DFT results

## WSTe (space group F-43m), S-site As, 1 of 16 replaced
PET-OMAD-S (machine-learned potential) results
ΔE_sub: 1.67 eV

## ScPdAuAg (space group I-4m2)
GAM results
density of states within about 0.4 eV of the Fermi energy: 0.449 states/eV per atom

## Al4Hf2ZrC6 (space group R-3m), Al-site Zn (site 1 of 2), 1 of 16 replaced
HSE06 results
ΔE_sub: 2.43 eV

## La3AuS6 (space group P-1)
HISS+SOC results
calculated minimum direct energy gap: 2.259 eV

## VWIrRh5 (space group Amm2)
PET-OMAD-S (machine-learned potential) results
G_Hill: 145.7 GPa
isotropic Young's modulus in the Voigt–Reuss–Hill (VRH) scheme: 374.5 GPa
highest phonon frequency at q = 0 for the cell used in the calculation: 257.8 cm^-1
mixing energy relative to W2IrRh5 and V2IrRh5 in the Amm2 structure: -5.672 meV/atom
Poisson's ratio (Voigt–Reuss–Hill average): 0.286
aggregate compressional wave velocity VP: 5.811 km s⁻¹

## Ni2AuCu (space group I-4m2)
r²SCAN results
magnetization M: 0.31 Bohr magnetons per atom

## InGa3N2As2 (space group P3m1), (11-20)-oriented surface, 3.6 Å thick
PBEsol results
IP: 5.37 eV

## K2PbSSe (space group P21/m), (010)-oriented surface, 6.5 Å thick
HSE06 results
calculated minimum direct energy gap: 2.794 eV

## HfZrN2 (space group Pmmn), (010)-oriented surface, 4.5 Å thick
PET-OMat-S (machine-learned potential) results
surface energy: 1.23 J/m^2

## YZr5N6 (space group C2/m)
r2SCAN+rVV10 results
density of states within about 0.4 eV of the Fermi energy: 0.299 states/eV per atom

## antifluorite Mg2Ge (space group Fm-3m), Mg-site Ta, 1 of 32 replaced
HISS results
remark: doubtful: the moment doesn't fit the electron count, so bands are partly filled on this k-mesh
net μ_spin per cell: 2.25 μB
largest atomic spin magnetic moment: 1.129 μB

## Fe5Sb3As (space group Imm2)
PET-OMat-S (machine-learned potential) results
volume: 16.0 A^3/atom